DFT results

crystal	space group	functional	result
Cl6CoRe	#149	r²SCAN+U+rVV10	density 4.09 g/cm³
C3Cl2O3Ru	#12	r²SCAN+rVV10	density 2.66 g/cm³; energy above competing phases 53 meV/atom; cohesive energy 5.44 eV/atom